Calculated properties

crystal & system & method & remark & result \\
\hline
a 4-layer stack of WSi2N4 in AbBcBbA BcCaCcB CaAbAaC AbBcBbA stacking & sites lettered from the bottom, anions in capitals & rev-vdW-DF2 & not checked against measurements; this method probably binds layers somewhat too strongly & interlayer adhesion energy per interface 23.63 meV/Å² \\
bilayer of GaSe-type GaInSe2 (Se-Ga-In-Se from the bottom) on GaSe-type GaInSe2 (Se-In-Ga-Se from the bottom) sliding from AbbA BccB to AbbA CaaC stacking & sites lettered from the bottom, anions in capitals & rev-vdW-DF2 & not checked against measurements; sensitive to the choice of valence shells & interlayer BE 15.58 meV/Å²; activation energy for interlayer sliding 18.00 meV per unit cell; E_barrier/A for interlayer sliding 1.364 meV/Å²; critical shear stress for interlayer sliding 305 MPa \\
ZrSSe (S-Zr-Se from the bottom) on ZrSe2 bilayer sliding from AbC AcB to AbC BaC stacking & sites lettered from the bottom, anions in capitals, strained to a common lattice & rev-vdW-DF2 & not checked against measurements; sensitive to the choice of valence shells & interlayer binding energy in AbC BaC stacking 18.25 meV/Å²; interlayer sliding barrier, starting from the AbC BaC stacking 12.53 meV per unit cell; ΔE_b/A for sliding out of AbC BaC stacking 1.035 meV/Å²; interlayer sliding barrier, starting from the AbC AcB stacking 11.95 meV per unit cell; maximum restoring shear stress for interlayer sliding away from AbC BaC stacking 236 MPa \\
bilayer of H-WSTe (S-W-Te from the bottom) on H-WSTe (Te-W-S from the bottom) sliding from AbA BaB to AbA CbC stacking & sites lettered from the bottom, anions in capitals & LDA & not checked against measurements; the LDA lacks long-range dispersion & interlayer binding energy (in AbA CbC stacking) 12.54 meV/Å² \\